Simulation summary

Formula; Symmetry; System; Functional; Result
Cu2 In2 S3 Se1; C2, monoclinic; under biaxial strain of -1.5% in the (001) plane; SevenNet-l3i5 (machine-learned potential); "energy relative to the unstrained structure 2.482 meV/atom; avg. in-plane stress (+ = tension) -1.176 GPa"
Ag1 Hf1 Si2; P4/nmm, tetragonal; -; GGA-PBEsol; "calculated density 8.758 g/cc; mean nearest-neighbor separation 2.680 Å; lattice parameter a 3.758 Å; cell length c 9.197 Å; average of the 8 shortest interatomic distances from the Hf site 2.759 Å"